Simulation summary

| crystal | symmetry | system | functional | remark | result |
|---|---|---|---|---|---|
| rhombohedral ordered Hf₀.₅Ti₀.₅N(10-14) surface | R-3m | - | r2SCAN meta-GGA | on (10−14), C next to Hf, N and Ti, O to Hf | kinetic barrier to dissociation of surface-bound CO with the r2SCAN meta-GGA 0.70 eV; adsorption energy ΔE_ads of CO dissociated into neighboring fragments, calculated with r2SCAN -0.35 eV; r2SCAN transition-state energy for CO dissociation -0.268 eV |
| Hf2NiAl3 | R-3m | (10-11) surface | r2SCAN meta-GGA | on the Hf side of (10−11), C next to Al and Hf, O to Hf | kinetic barrier to dissociation of surface-bound CO with the r2SCAN meta-GGA 1.01 eV |